{"compound": "In4NP2As (010)", "space_group": "No. 8", "system": "film 6.0 angstroms in thickness", "method": "HSE06", "remark": "doubtful: it includes the strain energy of another functional's geometry", "specific surface energy [J m⁻²]": 0.63}
{"compound": "IrGeP (110)", "space_group": "No. 31", "system": "film 10.1 angstroms in thickness", "method": "HSE06", "specific surface energy [J m⁻²]": 1.52}
{"compound": "NiAu4", "space_group": "I4/m", "system": "(100) surface, 9.5 Å film", "method": "r2SCAN", "specific surface energy [J m⁻²]": 1.34}
{"compound": "TaIrSi (110)", "space_group": "No. 62", "system": "film 4.9 angstroms in thickness", "method": "r2SCAN", "specific surface energy [J m⁻²]": 2.49}
{"compound": "hexagonal Gd2O3", "space_group": "P-3m1", "system": "(11-20) surface, 5.6 Å film", "method": "r2SCAN", "remark": "doubtful: it includes the strain energy of another functional's geometry", "specific surface energy [J m⁻²]": 1.55}
{"compound": "Ta2N (11-20)", "space_group": "No. 162", "system": "film 7.9 angstroms in thickness", "method": "N12", "remark": "doubtful: it includes the strain energy of another functional's geometry", "specific surface energy [J m⁻²]": 3.49}
{"compound": "BaRh2In (10-10)", "space_group": "No. 194", "system": "film 12.0 angstroms in thickness", "method": "HSE06", "remark": "doubtful: it includes the strain energy of another functional's geometry", "specific surface energy [J m⁻²]": 1.09}
{"compound": "Mo3GeSi5", "space_group": "Imm2", "system": "(010) surface, 14.4 Å film", "method": "r2SCAN", "specific surface energy [J m⁻²]": 2.90}
{"compound": "FePd3Cu (001)", "space_group": "No. 63", "system": "film 5.8 angstroms in thickness", "method": "r2SCAN", "remark": "doubtful: it includes the strain energy of another functional's geometry", "specific surface energy [J m⁻²]": 1.80}
{"compound": "Mg7In2 (11-20)", "space_group": "No. 162", "system": "film 5.5 angstroms in thickness", "method": "PBEsol", "remark": "doubtful: the cells may differ in a second way, such as a distortion that only some of them made, so their differences needn't come from the stated change", "specific surface energy [J m⁻²]": 0.67}
{"compound": "RuIr4", "space_group": "I4/m", "system": "(110) surface, 8.5 Å film", "method": "SCAN+rVV10", "remark": "doubtful: it includes the strain energy of another functional's geometry", "specific surface energy [J m⁻²]": 3.92}
{"compound": "BeZnSe2", "space_group": "Pmc21", "system": "(010) surface, 13.2 Å film", "method": "r²SCAN+D3(BJ)", "specific surface energy [J m⁻²]": 0.63}
{"compound": "Tl2Pd3Se4 (110)", "space_group": "No. 69", "system": "film 10.8 angstroms in thickness", "method": "vdW-DF2", "remark": "doubtful: it includes the strain energy of another functional's geometry", "specific surface energy [J m⁻²]": 0.61}
{"compound": "Rh4PtAl5 (110)", "space_group": "No. 123", "system": "film 6.2 angstroms in thickness", "method": "BEEF-vdW", "remark": "doubtful: it includes the strain energy of another functional's geometry", "specific surface energy [J m⁻²]": 1.74}
{"compound": "Fe4Ni (10-11)", "space_group": "No. 166", "system": "film 8.4 angstroms in thickness", "method": "r²SCAN+rVV10", "remark": "doubtful: it includes the strain energy of another functional's geometry", "specific surface energy [J m⁻²]": 2.71}
{"compound": "VCr2Mn (110)", "space_group": "No. 216", "system": "film 6.0 angstroms in thickness", "method": "r²SCAN+rVV10", "remark": "doubtful: the run may have ended in a false, metastable or unconverged electronic or spin state", "specific surface energy [J m⁻²]": 3.56}
{"compound": "Au4Cu (101)", "space_group": "No. 139", "system": "film 5.7 angstroms in thickness", "method": "LDA", "remark": "doubtful: it includes the strain energy of another functional's geometry", "specific surface energy [J m⁻²]": 1.62, "experiment": "Cu0.2Au0.8 (alloy): mean surface energy = 1.14 J/m² (1123 K)"}
{"compound": "TiTa4Mo5", "space_group": "P4/mmm", "system": "(101) surface, 9.4 Å film", "method": "HSE03", "remark": "doubtful: it includes the strain energy of another functional's geometry", "specific surface energy [J m⁻²]": 3.10}
{"compound": "YFeF6 (100)", "space_group": "No. 12", "system": "film 10.5 angstroms in thickness", "method": "HISS", "remark": "doubtful: it includes the strain energy of another functional's geometry", "specific surface energy [J m⁻²]": 1.00}
{"compound": "NbW2 (10-10)", "space_group": "No. 164", "system": "film 3.9 angstroms in thickness", "method": "r2SCAN", "specific surface energy [J m⁻²]": 3.44}
{"compound": "V2WMo2 (0001)", "space_group": "No. 166", "system": "film 13.3 angstroms in thickness", "method": "r2SCAN", "specific surface energy [J m⁻²]": 3.27}
{"compound": "BeAg2SnS4", "space_group": "I-4", "system": "(100) surface, 11.3 Å film", "method": "r²SCAN+D3(BJ)", "remark": "doubtful: it includes the strain energy of another functional's geometry", "specific surface energy [J m⁻²]": 0.94}
{"compound": "Sc6BiO12 (10-11)", "space_group": "No. 148", "system": "film 11.9 angstroms in thickness", "method": "HSE06", "remark": "doubtful: it includes the strain energy of another functional's geometry", "specific surface energy [J m⁻²]": 1.23}
{"compound": "AuPd2InSn2 (10-10)", "space_group": "No. 164", "system": "film 15.9 angstroms in thickness", "method": "r²SCAN+SOC", "remark": "doubtful: it includes the strain energy of another functional's geometry", "specific surface energy [J m⁻²]": 0.32}
{"compound": "ScZrRu2 (110)", "space_group": "No. 225", "system": "film 6.8 angstroms in thickness", "method": "PBEsol", "specific surface energy [J m⁻²]": 2.42}
{"compound": "NbCoCuIn (110)", "space_group": "No. 216", "system": "film 8.7 angstroms in thickness", "method": "SCAN+rVV10", "remark": "doubtful: it includes the strain energy of another functional's geometry", "specific surface energy [J m⁻²]": 2.01}
{"compound": "AmOCl", "space_group": "P4/nmm", "system": "(100) surface, 7.9 Å film", "method": "PBEsol", "specific surface energy [J m⁻²]": 0.69}
{"compound": "W6Mo (100)", "space_group": "No. 12", "system": "film 9.0 angstroms in thickness", "method": "PBEsol", "specific surface energy [J m⁻²]": 3.78}
{"compound": "Ba4SbI5", "space_group": "C2/m", "system": "(010) surface, 10.1 Å film", "method": "PBEsol", "specific surface energy [J m⁻²]": 0.33}
{"compound": "LaZn5Ga2 (100)", "space_group": "No. 71", "system": "film 10.1 angstroms in thickness", "method": "HSE06", "remark": "doubtful: it includes the strain energy of another functional's geometry", "specific surface energy [J m⁻²]": 1.05}
{"compound": "Mg4Au3In (10-10)", "space_group": "No. 166", "system": "film 4.1 angstroms in thickness", "method": "HISS", "remark": "doubtful: it includes the strain energy of another functional's geometry", "specific surface energy [J m⁻²]": 0.90}
{"compound": "MgNi4As2 (001)", "space_group": "No. 136", "system": "film 7.3 angstroms in thickness", "method": "PBEsol", "specific surface energy [J m⁻²]": 1.63}